Calculated properties

Formula  Space group  Case  Functional  net magnetic moment μ [μB/atom]  lab value
CsCrCl₃  #194  -  DFT (r2SCAN)  0.80  -
Mg3Ni2Ga  Fd-3m  -  DFT-PBE  0.00  -
Ni₂HfTiO₆  #146  +1.6% biaxial strain in the (0001) plane  LDA+U  0.40  -
Fe  #139  +2.4% biaxial strain in the (001) plane, other dimensions held  DFT (r2SCAN)  0.00  Fe (bct, I4/mmm): saturation moment per atom = 2.2 μB (40 K, 0.8 nm film on MgO(001), Au capped, polarised neutron reflection)
Sr₂ZrRuO₆  #12  -  DFT-PBE  0.20  -
Co3Cu4Al5  Cmm2  -  DFT-PBEsol  0.18  -
Gd₂GaAl₂  #43  -  PBE+U  3.05  -
Ba₂RuTaO₆  #225  -  TPSS  0.10  -